1. tetragonal Rb₂Li₂SSe (No. 99): r²SCAN calculated band gap 3.2 eV
2. CdHg5Te6 (P3m1), +1.6% uniaxial strain along [0001]: WC calculated band gap 0.0 eV
3. SnGeC2 (Cmmm): HSE calculated band gap 2.5 eV
4. orthorhombic Al₃BP₄ (No. 38): r²SCAN+D3(BJ) calculated band gap 1.3 eV
5. cubic spinel cadmium indium oxide, +0.5% uniaxial strain along [001]: PBE0 calculated band gap 3.2 eV
6. half-Heusler LiZnAs (F-43m), at 1.5 GPa: HSE calculated band gap 1.6 eV [measured: LiZnAs (F-43m) at ambient pressure: band gap = 1.5 eV (direct)]
7. rhombohedral MgIn₂SnO₆ (No. 146), +0.5% uniaxial strain along [1-100]: r²SCAN calculated band gap 2.5 eV
8. InGaSSe (P63mc): HISS calculated band gap 2.0 eV